Calculated properties

- monoclinic hafnia, Pd substitutional on Hf (Pd$_{Hf}$), charge -3, spin 1/2, about C1 symmetry, nucleus: O with 3 Hf at 2.05 to 2.17 Å and 1 Pd at 2.12 Å, 2.12 Å from the atom with the most spin: HSE06 smallest-magnitude principal value of the ¹⁷O hyperfine tensor -28.3 MHz, ¹⁷O A-tensor eigenvalue of intermediate magnitude -28.7 MHz, ¹⁷O A-tensor eigenvalue of largest magnitude -46.2 MHz, core-polarization contribution to the ¹⁷O isotropic hyperfine coupling constant 3.82 MHz